First-principles data

Formula  Symmetry  Theory  Mean absorption of a small sphere in water from 700 to 1350 nm [μm² per μm³]  Mean absorption of a small sphere in water from 400 to 700 nm [μm² per μm³]
MgRh<sub>6</sub>P<sub>4</sub>  P-6m2  r²SCAN  5.8  11.8
Mo4BeC2  Cmcm  r²SCAN  4.0  12.4